Calculated properties

At the r²SCAN+rVV10 level, Pb3I4Br2 [R-3m, #166] shows a nearest neighbours (Pb–Br) of 3.05 Å and a nearest neighbours (Pb–I) of 3.23 Å.
According to DFT (r2SCAN), CrMnRuSn [F-43m, #216] has a volume of 15.4 Å³/atom.
At the r²SCAN+U shifted to the HSE06 gap level, Co7(TeO3)4Br6 [C2/c, #15] shows an onset of direct absorption at 1 per μm of 4.23 eV, a computed onset above band gap of 0.41 eV, an onset of direct absorption at 10 per μm of 4.54 eV, a direct absorption at 589 nm of 0.00 per μm and an efficiency of an ideal solar cell 0.5 μm thick by direct absorption of 0.0 %.
At the r²SCAN+U level, Mg2MnHfO6 [R3, #146] shows a site moments (Mn) of 2.65 μB.
At the r²SCAN+rVV10 level, Lu2CBr2 [R-3m] shows an electrons per atom (filled shells, Lu 5d) of 1.9, an electrons per atom (filled shells, Lu 4f) of 14, a band centre from the valence band top (filled shells, Lu 4f) of -3.57 eV, an electrons per atom (filled shells, C 2p) of 3.5, a band centre from the valence band top (filled shells, C 2p) of -0.91 eV and an electrons per atom (filled shells, Br 4p) of 5.3.
According to DFT (r2SCAN), ZrCoGa5 [P4/mmm, #123] has a reflectance (450 nm) of 53 %, a reflectance (550 nm) of 47 %, a reflectance (633 nm) of 50 % and a reflectance (650 nm) of 52 %.
At the DFT (r2SCAN) level, CaNiSn [C2/m] shows a colour CIELAB (L*) of 74, a colour CIELAB (a*) of 0.00, a colour CIELAB (b*) of 9 and a colour CIELAB (C*) of 9.
According to DFT (r2SCAN), CuAu4Zn5 [P4/mmm, #123] has a resistivity times mean free path along worst axis of 11.1 ×10⁻¹⁶ Ω m².
At the r²SCAN+rVV10 level, In3Se2S2 [C2/m, #12] shows a bulk modulus of 41 GPa.
At the DFT (r2SCAN) level, SrYPt10 [Pmmm, #47] shows a permittivity at 633 nm (ε1) of -11 and a permittivity at 633 nm (ε2) of 22.
According to r²SCAN+rVV10 shifted to the HSE06 gap, C12H14Cl4N2Pt [P-1] has a refractive index at long wavelengths of 1.84, an electronic permittivity of 3.39, a refractive index at 589 nm of 1.89, a birefringence at long wavelengths of 0.336, a birefringence at 589 nm of 0.366 and a Abbe number of 25.
According to DFT (r2SCAN), Sr2Zn2GeSi [P-6m2, #187] has an electrons per atom (filled shells, Zn 3d) of 10, a band centre from the Fermi level (filled shells, Zn 3d) of -7.65 eV, an electrons per atom (filled shells, Ge 4s) of 1.7, a band centre from the Fermi level (filled shells, Ge 4s) of -8.50 eV, an electrons per atom (filled shells, Ge 4p) of 4.3 and a band centre from the Fermi level (filled shells, Ge 4p) of -2.12 eV.